Calculated properties

| Formula | Symmetry | Theory | Remark | Electron effective mass [m_e] |
|---|---|---|---|---|
| O$_{6}$SrTe$_{2}$ | R3 | r²SCAN+D3(BJ) | - | 1.52 |
| SrCO3 | Ama2 | r2SCAN meta-GGA | - | 1.09 |
| InO$_{4}$P | I$\bar{4}$ | DFT (PBEsol) | - | 0.62 |
| Mg3AsBr3 | Pm | r²SCAN+D3(BJ) | - | 0.28 |
| GaO$_{4}$Ta | Cmmm | WC | - | 0.59 |
| Ca$_{2}$MgS$_{3}$ | P$\bar{3}$m1 | GLLB-SC | - | 0.46 |
| GeRb$_{2}$Se$_{4}$Zn | I$\bar{4}$2m | DFT-LDA | - | 0.44 |
| Ca$_{2}$I$_{6}$InK | R3 | r2SCAN meta-GGA | - | 0.82 |
| Zn2OSe | I-42d | DFT (PBEsol) | - | 0.09 |
| Ge$_{3}$S$_{2}$Sn$_{3}$Te$_{4}$ | Cm | optPBE-vdW | doubtful | 0.25 |
| AsLiRuTi | F$\bar{4}$3m | DFT (PBEsol) | - | 0.72 |
| KLi$_{2}$Se$_{4}$V | I$\bar{4}$2m | r2SCAN meta-GGA | - | 1.17 |
| As$_{4}$BeMgSn$_{2}$ | I$\bar{4}$ | HSE06 hybrid DFT | - | 0.10 |
| Mg2LaZnP3 | P63/mmc | BEEF-vdW | - | 0.51 |
| Al$_{3}$LuO$_{6}$ | R3 | WC | - | 0.39 |
| KSSe$_{2}$Sn | P$\bar{1}$ | DFT (PBEsol) | - | 0.53 |